Simulation summary

Formula, Symmetry, System, Theory, Remark, Net spin moment of the cell [μB], Largest spin moment on one atom [μB]
Sc7CoCl12, #148, "point defect Zr_Sc (next to 5 Cl and 1 Co), substituted fraction x = 1/14", PBEsol, -, 1, 0.355
monoclinic zinc diarsenide, -, "point defect Mn_As (site 3 of 4), substituted fraction x = 1/16", PBEsol, -, 4, 3.478
rhombohedral barium titanate, -, "point defect Cr_Ti, 7.14% Cr doping", HSE06, -, 2, 1.966
strontium tungstate, #15, "point defect Ag_Sr, substituted fraction x = 1/4", r²SCAN, -, 1, 0.436
chalcopyrite silver gallium sulfide, #122, "point defect Te_Ag, 25% Te doping", SOGGA11, "doubtful: the moment doesn't fit the electron count, so bands are partly filled on this k-mesh", 0.613, 0.176
Mn2SCl2, #12, "point defect Cr_Mn, substituted fraction x = 1/12", r²SCAN, -, 1, 4.472
barium aluminum niobate, #123, "neutral point defect V_Nb, cell size N_atoms = 40", WC, -, 5, 0.363
K2CdSn, Cmcm, "neutral Sn vacancy, 32-atom cell", r²SCAN+D3(BJ), "doubtful: the moment doesn't fit the electron count, so bands are partly filled on this k-mesh", 0.750, 0.049